First-principles data

Within r²SCAN+rVV10, monoclinic C6H8N10 in P2_1/c is found to have a calculated least direct gap of 3.08 eV.

monoclinic Ga1 S3 Sb1 in P2_1/c was studied in r²SCAN+rVV10, where its formation energy equals -0.49 eV/atom.

trigonal In2 Pd4 Zr3 in P-3m1 was studied in r²SCAN, where its absorption of a small sphere in water (400 to 700 nm) equals 16 μm²/μm³ and its absorption of a small sphere in water (700 to 1350 nm) equals 5.5 μm²/μm³.

Within HSE, hexagonal Ba1 Ca2 In6 O12 in P-6 is found to have a calculated least direct gap of 3.62 eV and a calculated band gap with spin-orbit coupling of 3.61 eV.

Within r²SCAN shifted to the HSE06 gap, triclinic Cl1 F3 Rb1 Sb1 in P-1 is found to have a refractive index at 589 nm (at 49° from a) of 1.63, a refractive index at 589 nm (at 6° from b) of 1.75 and a refractive index at 589 nm (at 34° from c) of 1.77.

tetragonal Fe4 Nb1 Ti3 in P4/mmm was studied in r²SCAN, where its site moments (Nb) equals -0.56 μB.

Within HSE, rhombohedral Co19 O32 Zn5 in R3m is found to have a sizes of the largest moments within atomic spheres (Co) of 2.48 μB.

monoclinic Hf4 La8 Mg1 O20 in Pm was studied in r²SCAN, where its hole mass (along b) equals 1.4 m_e.